Formula; Space group; System; Functional; Result
Hf2Ti3NbN6; C2/m, no. 12; biaxially strained by -1% in the (001) plane; DFT (PBEsol); "density of states within about 0.4 eV of the Fermi level 0.394 states/eV per atom; energy relative to the unstrained cell 4.411 meV/atom; mean in-plane stress, positive in tension -6.752 GPa"
Li2LuInO4; I-4m2; -; DFT (r2SCAN); energy of formation -2.5 eV per atom